TM predicts that Heusler TaCo<sub>2</sub>Al has an energy of formation of -0.51 eV/atom.
WC gives tetragonal MnPd (P4/mmm) (at p = 12 GPa) (remark: not the ground state) a net moment of 2.14 μB/atom.